We ran DFT (LDA) on TaMoAs2Cl2 [P-6m2] and found that its electronic density of states near the Fermi level (within about 0.2 eV) is 0.614 states/eV per atom.
When TaW4 [C2/m] ((001) plane strained biaxially by +2.4%) is calculated with DFT-PBEsol, the electronic density of states near the Fermi level (within about 0.2 eV) is 0.384 states/eV per atom, the energy difference ΔE with respect to the unstrained lattice is 27.25 meV atom⁻¹ and the mean biaxial stress (tension positive) is 11.20 GPa.
We ran DFT-PBE on Ta3WC4 [Pm-3m] and found that its electronic density of states near the Fermi level (within about 0.2 eV) is 0.345 states/eV per atom, its polycrystalline shear modulus in the Voigt-Reuss-Hill approximation is 227.1 GPa, its Hill-averaged Young's modulus is 556.7 GPa, its stiffness matrix element C11 is 773.2 GPa, its stiffness matrix element C12 is 120.6 GPa and its stiffness matrix element C44 is 177.6 GPa.
We ran optB88-vdW on MoReS4 [Cm] ((100) biaxial strain, ε∥ = +1%, ε⊥ = 0) and found that its electronic density of states near the Fermi level (within about 0.2 eV) is 0.478 states/eV per atom.
We ran DFT (LDA) on CrBC [P-6m2] and found that its electronic density of states near the Fermi level (within about 0.2 eV) is 0.705 states/eV per atom and its mean carrier speed at the Fermi energy is 3.600 10⁵ m/s.
When BiRuO3 [R3c] (+1.6% biaxial strain in the (0001) plane) is calculated with DFT-PBEsol, the electronic density of states near the Fermi level (within about 0.2 eV) is 0.704 states/eV per atom.
When B2 ZrZn is calculated with DFT-PBEsol, the electronic density of states near the Fermi level (within about 0.2 eV) is 0.278 states/eV per atom and the mean carrier speed at the Fermi energy is 3.325 10⁵ m/s.
When Ta3Al2C3Si2 [R3m] ((10-10) biaxial strain, ε∥ = +1.5%, ε⊥ = 0) is calculated with DFT-PBEsol, the electronic density of states near the Fermi level (within about 0.2 eV) is 0.237 states/eV per atom, the energy difference ΔE with respect to the unstrained lattice is 7.827 meV atom⁻¹ and the mean biaxial stress (tension positive) is 6.561 GPa.